DFT results

formula; space group; case; functional; remark; on-site force constant of Fe (in any direction) [eV/Å²]
cubic BAs; F-43m; interstitial Fe, neutral, 2 unpaired electrons; HSE06; from a small supercell, whose images affect the defect strongly; 11.0